First-principles data

[LAK on r2SCAN geometries] non-crystalline In-Ga oxide of metal composition In:Ga = 1:1, O atom (bonded to 1 In and 2 Ga; 1.90 Å from the defect) at an O vacancy holding two H (charge +2; as one H on metal and a hydroxyl; the missing O was bonded to 2 In and 1 Ga; nearest metals Ga at 1.9 Å, In at 2.3 Å, In at 2.3 Å, Ga at 3.6 Å and In at 3.7 Å) (remark: such values missed their lab check; a learned potential made the glass): ¹⁷O NMR quadrupolar coupling parameter C_Q = 4.47 MHz
[LAK on r2SCAN geometries] amorphous In-Ga-Zn oxide (In:Ga:Zn = 2:1:1), O atom (bonded to 1 In, 1 Ga and 1 Zn; 3.32 Å from the defect) at interstitial H (charge -1; as H on metal; nearest metals Zn at 1.7 Å, In at 2.0 Å, Ga at 2.7 Å, In at 3.2 Å and In at 3.3 Å) (remark: such values missed their lab check; a learned potential made the glass; usually not the lowest form at this charge): ¹⁷O NMR quadrupolar coupling parameter C_Q = 4.51 MHz
[r2SCAN] InGaZnO₄ (amorphous, quench rate = 3 K/ps), O atom (bonded to 1 In, 1 Ga and 2 Zn at 1.87 to 2.27 Å), defect-free, quenched sample 3 (remark: such values missed their lab check; a learned potential made the glass): ¹⁷O NMR quadrupolar coupling parameter C_Q = 2.22 MHz, asymmetry parameter η of the electric field gradient tensor = 0.29
[LAK on r2SCAN geometries] a-InGaZnO (In:Ga:Zn = 5:1:6), O atom (bonded to 2 In and 2 Zn; 3.18 Å from the defect) at an O vacancy holding one H (charge -1; as H on metal; the missing O was bonded to 2 In and 2 Zn; nearest metals Zn at 1.9 Å, In at 2.1 Å, In at 2.1 Å, Zn at 2.5 Å and In at 3.2 Å) (remark: such values missed their lab check; a learned potential made the glass; it may ionize in a larger cell; metals trap two of the electrons, and in HSE06 such forms are almost never as stable as charge +1): ¹⁷O NMR quadrupolar coupling parameter C_Q = 2.83 MHz
[r2SCAN] a-InGaZnO (In:Ga:Zn = 1:4:1), O atom (bonded to 3 Ga; 2.69 Å from the defect) at an O vacancy holding one H (charge -1; as H on metal; the missing O was bonded to 1 In and 2 Ga; nearest metals Ga at 1.4 Å, In at 1.9 Å, Ga at 2.1 Å, In at 3.4 Å and Ga at 3.5 Å) (remark: such values missed their lab check; a learned potential made the glass; metals trap two of the electrons, and in HSE06 such forms are almost never as stable as charge +1): ¹⁷O NMR quadrupolar coupling parameter C_Q = 5.30 MHz, asymmetry parameter η of the electric field gradient tensor = 0.27
[HSE06 on r2SCAN geometries] amorphous In-Ga-Zn oxide (In:Ga:Zn = 2:3:1), O atom (bonded to 3 In; 3.38 Å from the defect) at an O vacancy (charge 0; the missing O was bonded to 2 In and 1 Ga; nearest metals In at 2.2 Å, In at 2.3 Å, Ga at 2.9 Å, In at 3.0 Å and Zn at 3.4 Å) (remark: such values missed their lab check; a learned potential made the glass; it may ionize in a larger cell; the sign means little, as η is near 1): ¹⁷O NMR quadrupolar coupling parameter C_Q = -4.47 MHz
[LAK on r2SCAN geometries] amorphous In-Ga-Zn oxide (In:Ga:Zn = 3:1:1), O atom (bonded to 3 In at 2.06 to 2.08 Å), defect-free, quenched sample 4 (remark: such values missed their lab check; a learned potential made the glass): ¹⁷O NMR quadrupolar coupling parameter C_Q = 4.85 MHz
[r2SCAN with semicore states] a-InGaZnO (In:Ga:Zn = 4:2:3), O atom (bonded to 1 In, 1 Ga and 1 Zn at 1.95 to 2.07 Å), defect-free, quenched sample 6 (remark: such values missed their lab check; a learned potential made the glass): ¹⁷O NMR quadrupolar coupling parameter C_Q = 3.44 MHz
[r2SCAN with semicore states] non-crystalline In-Ga oxide of metal composition In:Ga = 3:1, O atom (bonded to 4 In at 2.12 to 2.25 Å), defect-free, quenched sample 1 (remark: such values missed their lab check; a learned potential made the glass): ¹⁷O NMR quadrupolar coupling parameter C_Q = 1.52 MHz
[r2SCAN] a-InGaZnO (In:Ga:Zn = 2:1:2), O atom (bonded to 2 In, 1 Ga and 1 Zn; 3.92 Å from the defect) at an O vacancy (charge 0; the missing O was bonded to 3 In and 1 Ga; nearest metals Ga at 1.8 Å, In at 2.0 Å, In at 2.4 Å, In at 2.5 Å and Ga at 3.5 Å) (remark: such values missed their lab check; a learned potential made the glass; the sign means little, as η is near 1): ¹⁷O NMR quadrupolar coupling parameter C_Q = 0.95 MHz, asymmetry parameter η of the electric field gradient tensor = 0.99
[LAK on r2SCAN geometries] non-crystalline Ga₂O₃, O atom (bonded to 4 Ga at 1.85 to 2.12 Å), defect-free, quenched sample 2 (remark: such values missed their lab check; a learned potential made the glass): ¹⁷O NMR quadrupolar coupling parameter C_Q = -2.08 MHz
[HSE06 on r2SCAN geometries] a-InGaZnO (In:Ga:Zn = 3:1:2), O atom (bonded to 2 In and 1 Ga at 1.85 to 2.14 Å), defect-free, quenched sample 1 (remark: such values missed their lab check; a learned potential made the glass): ¹⁷O NMR quadrupolar coupling parameter C_Q = 5.12 MHz
[HSE06 on r2SCAN geometries] a-InGaZnO (In:Ga:Zn = 10:1:1), O atom (bonded to 3 In and 1 Zn at 2.06 to 2.36 Å), defect-free, quenched sample 3 (remark: such values missed their lab check; a learned potential made the glass): ¹⁷O NMR quadrupolar coupling parameter C_Q = -2.57 MHz
[r2SCAN] amorphous In-Ga-Zn oxide (In:Ga:Zn = 2:1:3), O atom (bonded to 2 In, 1 Ga and 1 Zn; 3.25 Å from the defect) at an O vacancy (charge +2; the missing O was bonded to 2 In, 1 Ga and 1 Zn; nearest metals In at 2.2 Å, Ga at 2.3 Å, In at 2.3 Å, Zn at 2.9 Å and Zn at 3.4 Å) (remark: such values missed their lab check; a learned potential made the glass; includes a lasting rearrangement of the glass): ¹⁷O NMR quadrupolar coupling parameter C_Q = 1.71 MHz, asymmetry parameter η of the electric field gradient tensor = 0.69
[r2SCAN with semicore states] a-InGaZnO (In:Ga:Zn = 1:1:2), O atom (bonded to 1 In, 1 Ga and 2 Zn at 1.88 to 2.28 Å), defect-free, quenched sample 2 (remark: such values missed their lab check; a learned potential made the glass): ¹⁷O NMR quadrupolar coupling parameter C_Q = -3.69 MHz
[LAK on r2SCAN geometries] a-InGaZnO (In:Ga:Zn = 1:3:2), O atom (bonded to 3 Ga; 2.98 Å from the defect) at an O vacancy (charge 0; the missing O was bonded to 3 Ga; nearest metals Ga at 1.4 Å, Ga at 1.7 Å, Ga at 1.9 Å, Zn at 3.5 Å and Zn at 3.5 Å) (remark: such values missed their lab check; a learned potential made the glass): ¹⁷O NMR quadrupolar coupling parameter C_Q = 5.46 MHz
[r2SCAN with semicore states] amorphous In-Ga-Zn oxide (In:Ga:Zn = 1:2:1), O atom (bonded to 1 In, 1 Ga and 1 Zn at 1.82 to 2.09 Å), defect-free, quenched sample 3 (remark: such values missed their lab check; a learned potential made the glass): ¹⁷O NMR quadrupolar coupling parameter C_Q = 5.92 MHz
[HSE06 on r2SCAN geometries] amorphous In-Ga oxide (In:Ga = 1:5), O atom (neighbours Ga at 1.83 Å (which has 4 O), Ga at 2.01 Å (5 O), In at 2.24 Å (5 O); 3.27 Å from the defect) at an O vacancy (charge 0; the missing O was bonded to 2 In and 2 Ga; nearest metals In at 2.0 Å, In at 2.0 Å, Ga at 2.1 Å, Ga at 2.5 Å and Ga at 3.1 Å) (remark: such values missed their lab check; a learned potential made the glass): ¹⁷O NMR quadrupolar coupling parameter C_Q = -4.87 MHz, asymmetry parameter η of the electric field gradient tensor = 0.79